1. monoclinic TlHgInCl2 (space group P21/m): r²SCAN+rVV10 distance to the next valence band 0.50 eV
2. orthorhombic HfMnP (space group Pnma): r²SCAN formation energy -1.0 eV/atom
3. Sr3Ir4Si4 (space group I-43m): r²SCAN states at Fermi level with spin-orbit coupling 0.45 per eV per atom
4. rhombohedral V3W3Ge2 (space group R32): r²SCAN formation energy -0.2 eV/atom
5. orthorhombic V2Fe3Al (space group Cmmm): r²SCAN field gradient Vzz (V) 0.71 ×10²¹ V/m², field gradient's asymmetry (V) 0.70, quadrupole coupling size (V) 0.895 MHz, highest NQR line (V) 0.182 MHz, field gradient Vzz (Al) 1.55 ×10²¹ V/m², field gradient's asymmetry (Al) 0.61
6. orthorhombic V4MoSn (space group Cmmm), 119Sn Mössbauer parameters: r²SCAN isomer shift against CaSnO3 or SnO2 (Sn) 1.35 mm/s, quadrupole splitting (Sn) -0.13 mm/s, field gradient Vzz (Sn) 1.39 ×10²¹ V/m², field gradient's asymmetry (Sn) 0.89
7. cubic TiPdPtCu (space group F-43m): r²SCAN volume 14 Å³/atom
8. hexagonal BaAuBi (space group P63/mmc): r²SCAN+rVV10 field gradient Vzz (Ba) 0.11 ×10²¹ V/m², field gradient's asymmetry (Ba) 0.00, quadrupole coupling size (Ba) 0.611 MHz, highest NQR line (Ba) 0.306 MHz, field gradient Vzz (Bi) -63.3 ×10²¹ V/m², field gradient's asymmetry (Bi) 0.00
9. monoclinic B8O (space group P21/m): r²SCAN hole mass (at 5° from [101]) 0.48 m_e, hole mass (along b) 1.3 m_e, hole mass (at 23° from [10−1]) 1.6 m_e
10. triclinic C12H14FeN2O2S2 (space group P-1): r²SCAN+rVV10 energy above hull 211 meV/atom, cohesive energy 4.77 eV/atom, density 1.73 g/cm³
11. triclinic AgCrOF4 (space group P-1): r²SCAN+U resistivity times mean free path along worst axis 255 ×10⁻¹⁶ Ω m², spin polarisation of current 100 %
12. orthorhombic LaCu3Zn2 (space group Cmcm): r²SCAN permittivity at 633 nm (ε1) -6.9, permittivity at 633 nm (ε2) 16
13. Sr2NiRhSn4 (space group Amm2): r²SCAN interband ε2 (0.5 eV) 46, interband ε2 (0.75 eV) 23, interband ε2 (1 eV) 25, interband ε2 (1.25 eV) 17, interband ε2 (1.5 eV) 13, interband ε2 (2 eV) 11
14. tetragonal ordered Ba0.25Sr0.75NbO3 (space group P4/mmm): r²SCAN wavelength (dip in reflectance) 510 nm, reflectance (dip in reflectance) 0.0 %
15. La2AgAl (space group Pmm2): r²SCAN electrons per atom (filled shells, La 5d) 2.3, band centre from the Fermi level (filled shells, La 5d) -1.77 eV, electrons per atom (filled shells, La 4f) 0.2, band centre from the Fermi level (filled shells, La 4f) -1.13 eV, electrons per atom (filled shells, Ag 4d) 9.7, band centre from the Fermi level (filled shells, Ag 4d) -5.01 eV
16. Bi2CuRhO6 (space group P21/c): r²SCAN+U volume 12 Å³/atom